DFT results

formula, symmetry, theory, remark, result
LiInP, P3̄m1, PBEsol, -, hole eff. mass (directional harmonic avg.) 0.164 m_e; G_H 33.06 GPa; E_VRH 81.50 GPa; elastic stiffness c11 99.54 GPa; elastic stiffness c12 24.50 GPa
CuAgN₂C₂O₂, C2/m, SCAN+rVV10, -, hole eff. mass (directional harmonic avg.) 1.010 m_e
Rb2TlAsO4, Imm2, r2SCAN, doubtful, hole eff. mass (directional harmonic avg.) 1.444 m_e
CsRbLi2Mg2O4, Cm, PBEsol+D3, doubtful, hole eff. mass (directional harmonic avg.) 2.664 m_e
Ti₂SnS₆, P3̄m1, rVV10, doubtful: the gap is so narrow that the bands may be inverted, hole eff. mass (directional harmonic avg.) 0.681 m_e
MgZn₂In₂Se₆, P1, LDA+U, -, hole eff. mass (directional harmonic avg.) 0.320 m_e
ScInN2, P4/nmm, r2SCAN, -, hole eff. mass (directional harmonic avg.) 0.508 m_e
BaSrPF, P4/nmm, EV93, -, hole eff. mass (directional harmonic avg.) 1.512 m_e
CaMgS₂, P4/mmm, GLLB-SC, -, hole eff. mass (directional harmonic avg.) 0.567 m_e
MgPdO₃, R3̄, HSE06, doubtful, hole eff. mass (directional harmonic avg.) 3.000 m_e
Be2Ge2P3Sb, C2, WC, -, hole eff. mass (directional harmonic avg.) 0.194 m_e
Mg₂PbS₃, P3̄m1, PBEsol, -, hole eff. mass (directional harmonic avg.) 0.397 m_e; G_H 40.93 GPa; E_VRH 103.0 GPa; elastic stiffness c11 116.0 GPa; elastic stiffness c12 42.47 GPa